Ba$_{2}$Bi$_{2}$O$_{2}$Se$_{3}$ (space group C2/m), under uniaxial strain of +0.75% in the [010] direction; PBEsol (remark: doubtful); direction-averaged hole mass m$_{h}$ (harmonic mean): 0.444 m0
3R-CuInO$_{2}$, -0.5% equibiaxial strain in (10$\bar{1}$0); PBEsol (remark: doubtful); direction-averaged hole mass m$_{h}$ (harmonic mean): 3.087 m0
NaLaHf$_{2}$O$_{6}$ (space group P4/mmm); optB88-vdW (remark: doubtful); direction-averaged hole mass m$_{h}$ (harmonic mean): 1.696 m0
HgPbSSe (space group R3m); revPBE (remark: doubtful: the gap is so narrow that the bands may be inverted); direction-averaged hole mass m$_{h}$ (harmonic mean): 0.332 m0
TaNbO5 (space group Pmc21), +1.5% biaxial strain in the (010) plane; r2SCAN (remark: doubtful); direction-averaged hole mass m$_{h}$ (harmonic mean): 4.833 m0
YAlSi$_{2}$O$_{7}$ (space group C2); PBE (remark: doubtful); direction-averaged hole mass m$_{h}$ (harmonic mean): 2.721 m0
BaPbTi$_{2}$O$_{6}$ (space group Amm2), under uniaxial strain of +1.6% in the [001] direction; PBEsol (remark: doubtful); direction-averaged hole mass m$_{h}$ (harmonic mean): 1.267 m0
ZnTlAlO$_{4}$ (space group R3m); r2SCAN (remark: doubtful); direction-averaged hole mass m$_{h}$ (harmonic mean): 1.808 m0
LiBiO$_{3}$ (space group R$\bar{3}$c); PBEsol (remark: doubtful); direction-averaged hole mass m$_{h}$ (harmonic mean): 2.998 m0
SnSi$_{3}$O$_{8}$ (space group C2), under uniaxial strain of -1.5% in the [010] direction; PBEsol (remark: doubtful); direction-averaged hole mass m$_{h}$ (harmonic mean): 3.863 m0
GaTe, two-dimensional crystal, in-plane strain: +0.8%, biaxial; PBE; direction-averaged hole mass m$_{h}$ (harmonic mean): 1.573 m0; strain energy E$_{s}$: 0.782 meV atom⁻¹; mean in-plane 2D stress (positive = tensile): 0.533 N/m
PHF$_{2}$ (space group P2$_{1}$2$_{1}$2$_{1}$), +2% (001) biaxial strain, out-of-plane dimension fixed; rev-vdW-DF2 (remark: doubtful); direction-averaged hole mass m$_{h}$ (harmonic mean): 1.779 m0
cubic perovskite PbSnO$_{3}$, under uniaxial strain of +2% in the [001] direction; LDA (VWN) (remark: doubtful); direction-averaged hole mass m$_{h}$ (harmonic mean): 1.434 m0
PbSrZrSnO$_{6}$ (space group F$\bar{4}$3m); r2SCAN (remark: doubtful); direction-averaged hole mass m$_{h}$ (harmonic mean): 1.464 m0
ScGaInAlO$_{6}$ (space group Cm); PBEsol (remark: doubtful); direction-averaged hole mass m$_{h}$ (harmonic mean): 1.978 m0
Mg$_{3}$CdO$_{4}$ (space group Pm$\bar{3}$m), -1.5% equibiaxial strain in (111); r2SCAN (remark: doubtful); direction-averaged hole mass m$_{h}$ (harmonic mean): 0.720 m0
KSrCO$_{3}$F (space group P$\bar{6}$m2), under uniaxial strain of +3% in the [0001] direction; PBEsol (remark: doubtful); direction-averaged hole mass m$_{h}$ (harmonic mean): 1.762 m0
BaMg$_{2}$P$_{2}$ (space group P$\bar{3}$m1), +2.25% equibiaxial strain in (0001); WC; direction-averaged hole mass m$_{h}$ (harmonic mean): 0.326 m0; strain energy E$_{s}$: 8.223 meV atom⁻¹; mean in-plane stress (negative in compression): 2.368 GPa
Na$_{3}$NbO$_{8}$ (space group I$\bar{4}$2m), +1% equibiaxial strain in (001); PW91 (remark: doubtful); direction-averaged hole mass m$_{h}$ (harmonic mean): 6.155 m0
BaSrZrHfO$_{6}$ (space group Pmmm); PBEsol (remark: doubtful); direction-averaged hole mass m$_{h}$ (harmonic mean): 1.196 m0
fluorite TiO$_{2}$; LDA; direction-averaged hole mass m$_{h}$ (harmonic mean): 0.574 m0; vs experiment: TiO2 (anatase, I41/amd): hole mass 0.8 m_e
BaSrHf2O6 (space group P4/mmm), -1% uniaxial strain along [110]; RPBE; direction-averaged hole mass m$_{h}$ (harmonic mean): 1.309 m0; strain energy E$_{s}$: 1.161 meV atom⁻¹; uniaxial stress (+ tensile, − compressive): -2.322 GPa
Al$_{2}$Ga$_{2}$P$_{3}$As (space group Pm), under uniaxial strain of +0.8% in the [100] direction; LDA; direction-averaged hole mass m$_{h}$ (harmonic mean): 0.291 m0; strain energy E$_{s}$: 0.663 meV atom⁻¹; uniaxial stress (+ tensile, − compressive): 1.295 GPa
Ge$_{4}$S$_{2}$SeTe (space group Pm), +2% equibiaxial strain in (001); rev-vdW-DF2; direction-averaged hole mass m$_{h}$ (harmonic mean): 0.899 m0; strain energy E$_{s}$: 4.481 meV atom⁻¹; mean in-plane stress (negative in compression): 1.493 GPa
α-LiBO$_{2}$, at 4 GPa; PBEsol (remark: doubtful); direction-averaged hole mass m$_{h}$ (harmonic mean): 1.977 m0
CsPt2Se3 (space group R-3m), -1% biaxial strain in the (10-10) plane; LDA; direction-averaged hole mass m$_{h}$ (harmonic mean): 0.943 m0; strain energy E$_{s}$: 1.072 meV atom⁻¹; mean in-plane stress (negative in compression): -0.602 GPa
YNbO$_{4}$ (space group P$\bar{4}$m2); PBEsol (remark: doubtful); direction-averaged hole mass m$_{h}$ (harmonic mean): 1.340 m0
ScLuAl2O6 (space group Pmma), at 2 GPa; PBE; direction-averaged hole mass m$_{h}$ (harmonic mean): 1.166 m0
HfZrTi$_{2}$O$_{8}$ (space group C222), -2% equibiaxial strain in (100); r2SCAN (remark: doubtful); direction-averaged hole mass m$_{h}$ (harmonic mean): 2.360 m0
Ge$_{4}$SSe$_{3}$ (space group Pm), -2% equibiaxial strain in (001); rev-vdW-DF2 (remark: doubtful); direction-averaged hole mass m$_{h}$ (harmonic mean): 0.363 m0
beta-Li$_{2}$SO$_{4}$ (space group P2$_{1}$/c), under uniaxial strain of -2.25% in the [010] direction; r2SCAN+D3(BJ) (remark: doubtful); direction-averaged hole mass m$_{h}$ (harmonic mean): 5.921 m0
Ba$_{2}$SrZr$_{2}$SnO$_{9}$ (space group P3m1), +2% (0001) biaxial strain, out-of-plane dimension fixed; PBE; direction-averaged hole mass m$_{h}$ (harmonic mean): 1.270 m0; mean in-plane stress (negative in compression): 6.352 GPa